Simulation summary

According to PBEsol+D3(BJ), Ba2O3Zn (space group Immm) (-1% strain applied along the [100] axis) (remark: doubtful) has a hole conductivity effective mass (directional harmonic mean) of 1.484 mₑ. According to PBEsol, Ga2S7Si2 (space group C2/m) has a hole conductivity effective mass (directional harmonic mean) of 1.437 mₑ, a Hill shear modulus of 14.56 GPa, a Young's modulus (Voigt–Reuss–Hill average) of 40.05 GPa, a Poisson's ratio (Voigt–Reuss–Hill average) of 0.375 and an aggregate compressional wave velocity VP of 4.945 km/s. According to HISS, cubic BaZrO3 (space group Pm-3m) (remark: doubtful) has a hole conductivity effective mass (directional harmonic mean) of 1.165 mₑ. At the optB88-vdW level, O5SeSn (space group C2/c) (remark: doubtful) shows a hole conductivity effective mass (directional harmonic mean) of 3.237 mₑ. At the LDA level, CdCu2Ga2S6Zn (space group P1) (+2.4% (001) biaxial strain, out-of-plane dimension fixed) shows a hole conductivity effective mass (directional harmonic mean) of 0.308 mₑ. According to AK13, Mg4S5Zn (space group R3m) (uniaxial ε_[11-20] = +1.5%, ε⊥ = 0) has a hole conductivity effective mass (directional harmonic mean) of 0.909 mₑ. At the r2SCAN level, AlBi3Mo4N12 (space group C2) shows a hole conductivity effective mass (directional harmonic mean) of 1.003 mₑ. According to r2SCAN, CdAl4Sb4Se (space group R3m) (+2.4% uniaxial strain along [11-20]) has a hole conductivity effective mass (directional harmonic mean) of 0.220 mₑ, an E_strain of 3.884 meV/atom and a longitudinal stress in uniaxial tension (+) or compression (−) of 1.768 GPa. At the vdW-DF2 level, Ag6AsPS6 (space group R3) (at a pressure of 1.5 GPa) shows a hole conductivity effective mass (directional harmonic mean) of 0.713 mₑ. At the PBEsol level, cubic CaO3Si perovskite (space group Pm-3m) (-0.75% (001) biaxial strain) shows a hole conductivity effective mass (directional harmonic mean) of 0.883 mₑ, an E_strain of 1.318 meV/atom and a direction-averaged in-plane stress σip (positive for tension) of -3.186 GPa. According to r2SCAN, NaO2Y (space group R-3m) (remark: doubtful) has a hole conductivity effective mass (directional harmonic mean) of 2.810 mₑ. At the optPBE-vdW level, Mg2CdZnO4 (space group P3m1) (+1.2% biaxial strain in the (0001) plane) shows a hole conductivity effective mass (directional harmonic mean) of 1.034 mₑ, an E_strain of 1.718 meV/atom and a direction-averaged in-plane stress σip (positive for tension) of 1.818 GPa. According to r2SCAN, BrCdClFK (space group Cm) (remark: doubtful) has a hole conductivity effective mass (directional harmonic mean) of 3.572 mₑ. At the vdW-DF-cx level, C3H3IO2 (space group Cmce) (at a pressure of 1.5 GPa) shows a hole conductivity effective mass (directional harmonic mean) of 2.250 mₑ. At the MS1 level, Al2AsGa3P4 (space group R3m) shows a hole conductivity effective mass (directional harmonic mean) of 0.261 mₑ. According to r2SCAN, KLiPb2S3 (space group Cm) has a hole conductivity effective mass (directional harmonic mean) of 1.621 mₑ, a Hill shear modulus of 6.13 GPa, a Young's modulus (Voigt–Reuss–Hill average) of 14.74 GPa, a Poisson's ratio (Voigt–Reuss–Hill average) of 0.202 and an aggregate compressional wave velocity VP of 1.931 km/s. At the rVV10 level, C18H8N4O2 (space group C2/m) shows a hole conductivity effective mass (directional harmonic mean) of 1.846 mₑ. According to rVV10, LiNaS4Ta2 (space group P-3m1) has a hole conductivity effective mass (directional harmonic mean) of 0.633 mₑ, a Hill shear modulus of 55.20 GPa, a Young's modulus (Voigt–Reuss–Hill average) of 135.8 GPa, a stiffness matrix element C11 of 184.9 GPa and a stiffness matrix element C12 of 49.84 GPa. According to PBEsol, Li2MgCl4 (space group Cmmm) (remark: doubtful) has a hole conductivity effective mass (directional harmonic mean) of 1.461 mₑ. At the r2SCAN level, Na2S4SnZn (space group I-42m) shows a hole conductivity effective mass (directional harmonic mean) of 1.587 mₑ and a median ħω of optical transitions of 6.545 eV. According to TASK, cubic O6Pb2ScTa (space group Fm-3m) (remark: doubtful) has a hole conductivity effective mass (directional harmonic mean) of 0.796 mₑ. According to PBEsol, CdCu2SSiTe3 (space group Pc) has a hole conductivity effective mass (directional harmonic mean) of 0.248 mₑ. According to HSE06, Cr2O5Sr (space group P21/m) (remark: doubtful) has a hole conductivity effective mass (directional harmonic mean) of 1.931 mₑ. According to optB88-vdW, C2HBr5 (space group Pnma) (at a pressure of 1.5 GPa) has a hole conductivity effective mass (directional harmonic mean) of 2.011 mₑ.